Simulation summary

formula; space group; functional; result
La3HgO2; Immm; r²SCAN; "ρ_calc 7.69 g/cm³; E_hull (compound itself excluded from the hull) 9 meV/atom; cohesive energy 5.24 eV per atom; density of states at the Fermi level 0.56 per eV per atom"
Cu3Nb2O8; P-1; r²SCAN+U; "ρ_calc 5.59 g/cm³; E_hull (compound itself excluded from the hull) 16 meV/atom"
Sr3Zn2Bi4; C2/m; r²SCAN+rVV10; "ρ_calc 7.26 g/cm³; E_hull (compound itself excluded from the hull) 25 meV/atom; cohesive energy 2.86 eV per atom; density of states at the Fermi level 0.17 per eV per atom"
CaZnSi3O8; P-1; r²SCAN; "ρ_calc 3.13 g/cm³; E_hull (compound itself excluded from the hull) 4 meV/atom; cohesive energy 6.01 eV per atom"
TaMoNi6; Pmm2; r²SCAN; "ρ_calc 11.12 g/cm³; E_hull (compound itself excluded from the hull) 0 meV/atom; cohesive energy 5.36 eV per atom; density of states at the Fermi level 0.66 per eV per atom"
MnFe6Ga3; P21/m; r²SCAN; "ρ_calc 7.84 g/cm³; E_hull (compound itself excluded from the hull) 94 meV/atom; cohesive energy 4.03 eV per atom; density of states at the Fermi level 0.45 per eV per atom"
Hf2ZrN4; Pnma; r²SCAN; "ρ_calc 9.99 g/cm³; E_hull (compound itself excluded from the hull) 19 meV/atom; cohesive energy 7.20 eV per atom"
NiAsO3; P1; r²SCAN+U; "ρ_calc 5.02 g/cm³; E_hull (compound itself excluded from the hull) 55 meV/atom"